Computed values

At the ωB97X-D3(BJ) level, gaseous CH2=CF (name: 1-fluorovinyl radical) shows a Hirshfeld charge on the F atom of -0.04 e, a Hirshfeld charge on the C atom that bears no H of 0.04 e, a Hirshfeld charge on the CH2 group of 0.00 e, a Hirshfeld spin population on the F atom of 0.14, a Hirshfeld spin population on the C atom that bears no H of 0.78 and a Hirshfeld spin population on the CH2 group of 0.08.